* rhombohedral Bi2Te3 (0001) (space group No. 166), Te-terminated, with Bi beneath: r²SCAN+rVV10 vertical relaxation of surface tellurium (negative towards the centre of the slab) 0.00 Å
* tantalum vanadium carbide (Ta2V2C3) (space group No. 12), (001) face, V-terminated, with C beneath: r2SCAN surface energy σ 2.4 J/m²
* ZrSiO4 (space group No. 141), interstitial As (As_i) diffusion, zircon-type, +3 charge state: HSE06 E_mig along [0 0 1] 1.38 eV
* WBaO4-II: r²SCAN with HSE06 band edges (remark: only lower bounds) p-type doping limit above the VBM 1.56 eV, depth of the n-type pinning level below EC 0.46 eV
* α-Bi2O3 (space group No. 14), point defect O_i: HSE06 ε(+2/0) − Ev 0.76 eV, Ec − ε(+2/0) 2.61 eV, ε(0/-2) − Ev 1.28 eV, Ec − ε(0/-2) 2.09 eV
* rubidium selenide (Rb2Se3) (space group No. 36), (010) face, Se-terminated, with 2 Se beneath, from the bulk band edges: HSE06 EA 3.6 eV
* Co-Sn compound CoSn (space group No. 191), (0001) face, terminated by half a layer of Sn, with Co3Sn beneath: r2SCAN scalar surface stress ½ Tr f (positive if tensile) 1.9 N/m
* zirconium titanium indium nitride (Zr2TiInN) (space group No. 123), (001) face, Zr2N-terminated, with TiIn beneath: r2SCAN WF 3.4 eV
* AgBaSeF (space group No. 129), self-localized electron: r2SCAN (remark: no self-trapped carrier was found) EST 0.00 eV
* V-Mo-Fe compound V4MoFe (space group No. 123), (001) face, V-terminated, with V and Mo beneath: r2SCAN WF 3.4 eV
* ZrSi2O6 (100) (space group No. 15), terminated by 2 O, with Si and O beneath, from the bulk band edges: r2SCAN E_vac − E_VBM 8.8 eV
* Cs4Mg3H10 (space group Cmce), Zn on Mg's site, site 4a at 0 0 0, in equilibrium with the phases into which the crystal would decompose: r²SCAN with HSE06 band edges ΔHf (EF = E_VBM + Eg/2) 1.30 eV